| Crystal | Symmetry | Method | Remark | Formation enthalpy [eV atom⁻¹] | measured |
|---|---|---|---|---|---|
| Fe₃CoB₄ | No. 20 | r2SCAN+rVV10 | doubtful: it includes the strain energy of another functional's geometry | -0.25 | - |
| SrPbSe₂ | No. 166 | MACE-MPA-0 (machine-learned potential) | - | -1.31 | - |
| MgIr₂O₄ | No. 227 | r2SCAN | - | -1.22 | - |
| BiRuFe₂O₆ | No. 146 | PBEsol | doubtful: it includes the strain energy of another functional's geometry | -1.09 | - |
| Ti₂Ta₂NbIr₅ | No. 123 | SevenNet-0 (machine-learned potential) | - | -0.68 | - |
| Ga₅AlN₆ | No. 8 | WC | doubtful: it includes the strain energy of another functional's geometry | -0.66 | - |
| δ-HAlO₂ | No. 58 | MACE-MPA-0+D3(BJ) (machine-learned potential) | - | -2.51 | Al2O3(H2O) (boehmite, Cmcm): formation enthalpy = -1974.8 kJ/mol, or -2.5584 eV/atom (298 K) |
| SnGeCO | P3m1 | LDA | - | -0.23 | - |
| TaSi3C4 | Cm | PBEsol | - | 0.37 | - |
| cubic SrSnO3 | Pm-3m | PBE | - | -2.20 | - |
| PbRuO₄ | No. 65 | MACE-MPA-0 (machine-learned potential) | - | -1.02 | - |
| Cd₃STe₂ | No. 139 | PET-MAD-S 1.6 (machine-learned potential) | - | -0.49 | - |
| ordered W₀.₅Mo₀.₅N | No. 164 | SevenNet-l3i5 (machine-learned potential) | - | -0.31 | - |
| ordered InTe₀.₅Se₀.₅ | No. 160 | PBE+D3(BJ) | - | -0.36 | - |
| CoCu3Al8 | C2 | MACE-MPA-0 (machine-learned potential) | - | -0.24 | - |
| TiVN₂ | No. 25 | SevenNet-l3i5 (machine-learned potential) | - | -1.32 | - |
| SrFe₂TiO₆ | No. 146 | TPSS | doubtful: it includes the strain energy of another functional's geometry | -2.15 | - |
| Li₂Zn₂NP | No. 160 | PBEsol | - | -0.35 | - |
| SnGe₅ | No. 156 | LDA | doubtful: it includes the strain energy of another functional's geometry | 0.06 | - |
| TiNbO₄ | No. 65 | r2SCAN | doubtful: it includes the strain energy of another functional's geometry | -3.09 | - |
| ordered CaHf₀.₅Zr₀.₅O₃ | No. 225 | MACE-MPA-0 (machine-learned potential) | - | -3.32 | - |
| hexagonal GaP | - | PBEsol | - | -0.40 | GaP (sphalerite, F-43m): formation enthalpy = -24.4 kcal/mol, or -0.529 eV/atom (298 K, dissociation pressure) |
| Er₃Ni₄Sn₄ | No. 217 | PBE | - | -0.42 | - |
| CdHgPCl | P3m1 | PBE | - | -0.26 | - |